r²SCAN run on orthorhombic NiSi [No. 62], bound N–vacancy pair, with the vacancy on the Si site,, N coordinated by 2 Si and 2 Ni, one Ni displaced from its lattice site onto the Si sublattice finished: shortest N-Si distance = 1.75 Å, shortest N-Ni distance = 1.88 Å, distance of N from the nearest ideal Ni site (a vacated one) = 1.05 Å
r²SCAN run on hexagonal Pd2Si [No. 189], bound N–vacancy pair, with the vacancy on the Pd site,, lowest-energy Pd site, N coordinated to 2 Si finished: shortest N-Si distance = 1.74 Å, distance of N from the nearest ideal Pd site (a vacated one) = 1.75 Å
r²SCAN run on N (interstitial) at the C54-TiSi2 (131) twin GB, solute loading 1.37 atoms nm⁻², a the shortest axis, c the longest finished: shortest N-Si distance = 1.81 Å, shortest N-Ti distance = 2.04 Å, Bader charge of the N solute = -2.32 e, expansion normal to the boundary, relative to the clean one = 0.07 Å
r²SCAN run on orthorhombic TiSi [No. 62], N_i diffusion, at the highest-energy saddle point for 3D diffusion, N coordinated by 1 Si and 3 Ti finished: shortest N-Si distance = 1.70 Å, shortest N-Ti distance = 1.87 Å, distance of N from the nearest ideal Si site = 1.31 Å, length of N's hop = 1.94 Å